DFT results

γ-trisilicon tetranitride [Fd-3m] by PBE+D3 (remark: doubtful: it includes the strain energy of another functional's geometry) → ΔE (vs. P31c phase) 57.58 meV atom⁻¹
β-tritin tetranitride by DFT-PBEsol → ΔE (vs. P31c phase) -3.52 meV atom⁻¹
γ-trigermanium tetranitride [Fd-3m] by PBE+D3 (remark: doubtful: it includes the strain energy of another functional's geometry) → ΔE (vs. P31c phase) 22.82 meV atom⁻¹